First-principles data

compound & space group & case & theory & work function [eV] \\
\hline
Cu2NiAsS4 & I-42m, tetragonal & (100) surface, 7.8 Å thin film & vdW-DF-C09 & 5.0 \\
Hf3C2O & C2/m, monoclinic & (100) surface, 14.6 Å thin film & r²SCAN & 2.9 \\
LaAg2Zn & - & slab cut parallel to the (11-20) plane, ~11 Å thick, indexed on the ordered crystal's axes, outermost Ag replaced by Cu & BEEF-vdW & 3.6 \\
TiCo3Al2 & P4/mmm, tetragonal & (110) surface, 4.1 Å thin film & GGA-PBEsol & 4.6 \\